PBEsol gives ilmenite-type magnesium metagermanate (space group #148) a ΔHf of -2.22 eV/atom. When MgGeO3 (phase not stated) is measured, the formation enthalpy is -1208.3 kJ/mol (298 K).
HSE06 gives Pt2Ni5Ga2 (space group C2/m) (remark: doubtful: it includes the strain energy of another functional's geometry) a ΔHf of -0.26 eV/atom.
PBEsol+D3(BJ) predicts that a sheet of orthorhombic arsenic dioxide (space group #62) (number of layers: 1) (remark: doubtful: it includes the strain energy of another functional's geometry) has a ΔHf of -0.95 eV/atom.
LDA predicts that cubic titanium arsenide (space group #198) (remark: doubtful: it includes the strain energy of another functional's geometry) has a ΔHf of -0.93 eV/atom. Experimentally, TiAs (P63/mmc) has a formation enthalpy of -0.776 eV/atom (298 K).
HSE06 predicts that monoclinic W₃Mo₂Ge₂Si₈ (space group #12) (remark: doubtful: it includes the strain energy of another functional's geometry) has a ΔHf of -0.34 eV/atom.
r2SCAN+SOC predicts that orthorhombic Sc₅Bi intermetallic (space group #65) (remark: doubtful: it includes the strain energy of another functional's geometry) has a ΔHf of -0.24 eV/atom.
HSE06 predicts that rhombohedral Ga₇AlP₂Sb₆ (space group #160) has a ΔHf of -0.26 eV/atom.
PBEsol predicts that monoclinic VH₄O₂I₂ (space group #12) has a ΔHf of -0.94 eV/atom.
r2SCAN+D3(BJ) predicts that a sheet of orthorhombic ordered In₀.₅Ga₀.₅Se (space group #25) (number of layers: 1) has a ΔHf of -0.60 eV/atom.
PBEsol predicts that tetragonal Ta₆PdRhPt₄ intermetallic (space group #139) has a ΔHf of -0.58 eV/atom.
GAM predicts that cubic WPt₁₂ intermetallic (space group #204) (remark: doubtful: it includes the strain energy of another functional's geometry) has a ΔHf of 0.05 eV/atom.
AM05 predicts that A15 Nb₃Te has a ΔHf of -0.25 eV/atom.
AM05 gives cubic CsKLiAlH₆ (space group #216) a ΔHf of -0.20 eV/atom.
TM predicts that cubic PdAuIn₂ intermetallic (space group #225) (remark: doubtful: it includes the strain energy of another functional's geometry) has a ΔHf of -0.33 eV/atom.
r²SCAN gives hexagonal RhCo₄ intermetallic (space group #187) a ΔHf of 0.03 eV/atom.
HSE06+D3(BJ) predicts that monoclinic digallium pentatelluride (space group #12) (remark: doubtful: it includes the strain energy of another functional's geometry) has a ΔHf of -0.25 eV/atom.
r2SCAN+SOC gives tetragonal strontium silver copper germanide (SrAgCuGe₂) (space group #119) a ΔHf of -0.35 eV/atom.
GAM gives hexagonal RbCaCO₃F (space group #187) (remark: doubtful: it includes the strain energy of another functional's geometry) a ΔHf of -2.32 eV/atom.
SCAN+rVV10 gives Nb4Te5S (space group Cm) (remark: doubtful: it includes the strain energy of another functional's geometry) a ΔHf of -0.57 eV/atom.
PBEsol gives cubic Sc₆Ge₂N (space group #225) a ΔHf of -0.90 eV/atom.
PBEsol predicts that monoclinic Ca₂Ge₃O₈ (space group #12) has a ΔHf of -2.27 eV/atom.
HSE06+D3(BJ) gives a sheet of monoclinic hafnium titanium vanadium selenide (HfTiVSe₆) (space group #8) (number of layers: 1) (remark: doubtful: it includes the strain energy of another functional's geometry) a ΔHf of -1.03 eV/atom.
HSE06 predicts that cubic Lu₈CNO₆ (space group #225) has a ΔHf of -2.42 eV/atom.
r2SCAN-L predicts that rhombohedral TaMo₆ intermetallic (space group #166) (remark: doubtful: it includes the strain energy of another functional's geometry) has a ΔHf of -0.07 eV/atom.
LDA predicts that orthorhombic SrPb₄Se₄S (space group #71) (remark: doubtful: it includes the strain energy of another functional's geometry) has a ΔHf of -0.95 eV/atom.
r2SCAN+D3(BJ) predicts that monoclinic InAl₄GaSe₅S (space group #8) has a ΔHf of -0.80 eV/atom.
PET-MAD-S 1.6 (machine-learned potential) predicts that monoclinic La₈Pt₂Se₂Te₃S (space group #12) has a ΔHf of -1.84 eV/atom.
PET-OMAD-S (machine-learned potential) predicts that Ti4GaAlN2 (space group P-6m2) has a ΔHf of -1.33 eV/atom.
r²SCAN predicts that trigonal chromium titanium molybdenum nitride (CrTi₂MoN₄) (space group #156) (remark: doubtful: it includes the strain energy of another functional's geometry) has a ΔHf of -1.03 eV/atom.
PET-OMat-S (machine-learned potential) predicts that triclinic zinc cadmium mercury sulfide (Zn₃CdHg₂S₆) (space group #1) has a ΔHf of -0.55 eV/atom.
LDA predicts that orthorhombic palladium nickel platinum silicide (PdNiPtSi₂) (space group #26) (remark: doubtful: it includes the strain energy of another functional's geometry) has a ΔHf of -0.54 eV/atom.
optB86b-vdW predicts that Nb4Ru5Ir (space group P-1) (remark: doubtful: it includes the strain energy of another functional's geometry) has a ΔHf of -0.22 eV/atom.